First-principles data

- NiPS(1 1 0) in Pca2$_1$, no. 29, film thickness 7.7 Å: HSE12s (remark: doubtful) computed min. direct gap 0.513 eV
- Mg$_2$SSe(1 0 0) in Pmmn, no. 59, film thickness 7.5 Å: TPSS computed min. direct gap 1.860 eV
- Cl$_3$Co in R-3, no. 148, sheet, 2-layer slab: HSE12s computed min. direct gap 3.784 eV
- InP(1 1 0), film thickness 6.2 Å: hybrid DFT (HSE06) computed min. direct gap 1.724 eV; vs experiment: bulk InP (F-43m): band gap = 1.35 eV (300 K)
- ZrTiSe4 in C2/m, sheet, 2 layers: HSE06+D3(BJ) computed min. direct gap 0.551 eV
- CaIn$_2$Ir$_4$Sn$_4$ in I-42m, no. 121: hybrid DFT (HSE06) (remark: doubtful: the gap is so narrow that the bands may be crossed or inverted) computed min. direct gap 0.454 eV
- F$_6$GeSr(1 1 0) in Fm-3m, no. 225, film thickness 5.9 Å: HISS computed min. direct gap 8.650 eV
- GaIn$_5$Sb$_6$(1 0 0) in C2, no. 5, film thickness 6.8 Å: hybrid DFT (HSE06) computed min. direct gap 0.774 eV
- CdCl$_6$CsSc in P312, no. 149: MS-PBEl computed min. direct gap 4.222 eV
- HPbOI in C2/m: HISS computed min. direct gap 3.433 eV
- Sr2CdSb2 in Cmc21: HSE12 computed min. direct gap 1.450 eV
- Cl$_6$KV(1 1 0) in F-43m, no. 216, film thickness 17.0 Å: HISS computed min. direct gap 2.446 eV
- AlGa$_3$InSb$_5$ in Cm, no. 8: HISS+SOC computed min. direct gap 0.914 eV
- Al2Ge2O7 in P21/c, (010) surface, 14.4 Å film: DFT (LDA) computed min. direct gap 3.086 eV
- cobaltite (AsCoS), (0 1 0) surface, film thickness 5.5 Å: hybrid DFT (HSE06) computed min. direct gap 1.292 eV
- YHSe2 in P21/m, sheet, 1 layer: HSE06+D3 computed min. direct gap 3.151 eV
- Si(0 1 0) in C2/m, no. 12, 7.7 Å film with H-terminated surfaces: rVV10 computed min. direct gap 2.212 eV; vs experiment: bulk Si (diamond, Fd-3m): smallest direct gap = 3.35 eV (0 K, at zone centre)
- ScAgSe2 in P212121: HSE12s computed min. direct gap 1.837 eV
- Ag$_2$GeHgTe$_4$(1 0 0) in I-42m, no. 121, film thickness 6.3 Å: HSE12s computed min. direct gap 1.563 eV
- BaBiCuTe$_3$(0 1 0) in P2$_1$/m, no. 11, film thickness 13.2 Å: hybrid DFT (HSE06) computed min. direct gap 1.455 eV
- LiBaBi in P63/mmc, (11-20) surface, 9.9 Å film: DFT (r2SCAN) computed min. direct gap 0.846 eV
- Lu$_2$O$_2$Se(11-20) in P-3m1, no. 164, film thickness 5.6 Å: HSE12 computed min. direct gap 2.840 eV
- Al$_2$BaTe$_4$(1 0 1) in P4/nbm, no. 125, film thickness 13.1 Å: DFT (r2SCAN) computed min. direct gap 2.076 eV
- CaClNSr in R3m, no. 160: HISS computed min. direct gap 3.704 eV